Formula  Case  Functional  Remark  Result
gas-phase reaction Ru(cymene) + C6H5OH → RuH(OC6H5)(cymene)  second reactant: a molecular model of a phenolic hydroxyl; surface modeled: an oxidised carbon mask, or a resist; cymene: p-cymene  ωB97X-D3(BJ)  the new group bends back onto the metal, which a surface may not allow  Hirshfeld charge on the Ru in the product 0.33 e
reconstructed amorphous Al2O3 with OH, then OH replaced by F at 5.4 per nm²  recoil ejection of AlF from the surface, kick along the outward normal to the group AlF as a whole with ligands that it shared with its neighbours, which has 3 Al-O and 1 F-Al bonds to the surface and whose Al lies 2.24 Å below the highest atom, 1.11 nm² cell at 0 K  r²SCAN molecular dynamics  not checked against measurements; a learned potential made the glass; the threshold for a recoil of one of its atoms alone could be quite different  threshold recoil energy (at which the Al leaves as AlFO) 20.9 eV